optB88-vdW//r2SCAN+rVV10 gives the reaction PH2(tBu) → PH(tBu)* + H* (opening one of the surface's Si-Si bonds; PH2(tBu) = (tert-butyl)phosphine) on silicon (100) surface, 2×1 dimer reconstruction, with one hydrogen atom on each dimer atom (1.18 nm² cell) (remark: r2SCAN+rVV10 missed its lab check on barriers) an activation energy E_a referenced to the adsorbed state of 1.09 eV and an apparent barrier (transition state vs. separated reactants) of 0.64 eV.
optB88-vdW//r2SCAN+rVV10 gives the reaction O-H* + HBpin → O-B(pin)* + H2 (HBpin = pinacolborane) on methylated a-SiO₂ (SiOCH model) with 2.8 Si-CH₃ and 1.4 OH per nm² (1.45 nm² cell) (remark: r2SCAN+rVV10 missed its lab check on barriers; one patch of a glass that a learned potential made; the slab may have a lower form) an activation energy E_a referenced to the adsorbed state of 1.80 eV and an apparent barrier (transition state vs. separated reactants) of 0.84 eV.
r2SCAN+rVV10 gives the reaction SiH3Me → SiH2Me* + H* (SiH3Me = methylsilane) on Si₀.₅Ge₀.₅(100)-(2×1) with the dangling bond of each dimer atom saturated by one Cl (1.22 nm² cell) (remark: this method missed its lab check on barriers; one random arrangement of the alloy) an activation energy E_a referenced to the adsorbed state of 1.78 eV and an apparent barrier (transition state vs. separated reactants) of 1.58 eV.
r2SCAN+rVV10 gives the etch step CH3Cl(g) → CH3 (on 1 N) + Cl (on 1 Si), with the surface's N-Si parted (CH3Cl breaking its C-Cl bond) on uncovered (101̄0) surface of beta-phase Si₃N₄ (1.32 nm² cell) (remark: not checked against measurements) a forward barrier from the adsorbed state of 0.55 eV, an E(TS) − E(separated reactants) of -0.68 eV and a ΔE‡_rev of 3.59 eV.